Simulation summary

compound & system & theory & shortest Ti–O bond length [Å] & largest bond length d(Ti–O) [Å] & length of the Ti-O bond to the adsorbed species [Å] \\
\hline
pristine (101) facet of anatase TiO2 & surface Ti atom (bonded to 5 O, and to O of the adsorbate; 0.7 Å below the adsorbate-free surface's top heavy atom) beside intact adsorbed EtCOOH, adsorbate coverage of 0.86 per nm² & r2SCAN+rVV10 & 1.82 & 2.09 & 2.09 \\